Formula  Space group  Case  Functional  Remark  Result
tetragonal ZnMgSe2  P-4m2, No. 115  P_Zn center, atomically ordered alloy, each species in equilibrium with its pure elemental phase  hybrid DFT (HSE06)  not checked against measurements  formation energy ΔEf with the Fermi level at the center of the bandgap 3.70 eV; lowest-formation-energy charge state at midgap 1 e; E_f(q = +3, EF = E_VBM) 1.17 eV; E_f(q = +2, EF = E_VBM) 1.62 eV; E_f(q = +1, EF = E_VBM) 2.23 eV; E_f(q = 0, EF = E_VBM) 3.98 eV
tetragonal TiPbO3  P4mm, No. 99  Pd_i center, Δμi = 0 for all elements, relative to the elemental phases  hybrid DFT (HSE06)  a lower state may be missing; a hybrid suits this metal reservoir poorly; not checked against measurements  formation energy ΔEf with the Fermi level at the center of the bandgap 2.17 eV; lowest-formation-energy charge state at midgap 2 e; E_f(q = +2, EF = E_VBM) -0.94 eV; E_f(q = +1, EF = E_VBM) 1.16 eV; E_f(q = 0, EF = E_VBM) 3.42 eV
cubic AlGa3P4  P-43m, No. 215  Co_i center, atomically ordered alloy, each species in equilibrium with its pure elemental phase  rev-vdW-DF2 with HSE06 band edges  a lower state may be missing; not checked against measurements  formation energy ΔEf with the Fermi level at the center of the bandgap 2.22 eV; lowest-formation-energy charge state at midgap 0.00 e
orthorhombic ZrPbO3  -  Na_Pb center, 4h position coordinated to 8 O (mean distance 2.73 Å), μi referenced to the elemental phases  hybrid DFT (HSE06)  not checked against measurements  formation energy ΔEf with the Fermi level at the center of the bandgap -1.37 eV; lowest-formation-energy charge state at midgap -1 e; E_f(q = -1, EF = E_VBM) 0.59 eV
rhombohedral LaAlO3  R-3c  Ti on Al's site, with the pure elements as reservoirs  hybrid DFT (HSE06)  a hybrid suits this metal reservoir poorly; not checked against measurements  formation energy ΔEf with the Fermi level at the center of the bandgap -0.75 eV; lowest-formation-energy charge state at midgap 1 e; E_f(q = +1, EF = E_VBM) -3.49 eV; E_f(q = 0, EF = E_VBM) 0.56 eV; E_f(q = -1, EF = E_VBM) 5.98 eV
zinc-blende CdTe  -  Ni_Cd center, Δμi = 0 for all elements, relative to the elemental phases  hybrid DFT (HSE06)  a hybrid suits this metal reservoir poorly; not checked against measurements  formation energy ΔEf with the Fermi level at the center of the bandgap 0.80 eV; lowest-formation-energy charge state at midgap 0.00 e; E_f(q = 0, EF = E_VBM) 0.80 eV; E_f(q = -1, EF = E_VBM) 1.85 eV
BiSbTe3  P2/m  Si on Bi's site, an ordered alloy, with the pure elements as reservoirs  hybrid DFT (HSE06)  an unsure finite-size correction; not checked against measurements  formation energy ΔEf with the Fermi level at the center of the bandgap 1.02 eV; lowest-formation-energy charge state at midgap -1 e; E_f(q = +1, EF = E_VBM) 1.04 eV; E_f(q = -1, EF = E_VBM) 1.34 eV
rhombohedral YOF  R-3m  interstitial Au, with the pure elements as reservoirs  r2SCAN with HSE06 band edges  a lower state may be missing; not checked against measurements  formation energy ΔEf with the Fermi level at the center of the bandgap 5.44 eV; lowest-formation-energy charge state at midgap 1 e